DFT results

hydroxylated α-cristobalite SiO$_2$(101) (single silanols, 4.9 OH/nm²), band of the antisymmetric Ti-Cl stretch of Cl bonded to Ti (mixed with the bend of OH bonded to Hf and Ti; skeletal bend at Ti bonded to three Cl and two O; the lower in wavenumber of 2 such; one mode per cell) at the reacting site after the step Hf-O-H* + TiCl4 → Hf-O-TiCl3* + HCl (earlier: HfCl4 binds at O-H and loses Cl as HCl, then H2O replaces the grafted group's Cl with OH, releasing HCl (three times)), 1.6 nm² surface cell / r2SCAN+rVV10 (remark: the product may have lower forms) / bond length averaged over the stretching bonds 2.202 angstrom / Cartesian interatomic force constant along the bond 14.0 eV/Å² / fraction of the band's vibrational character from the assigned motion 46 %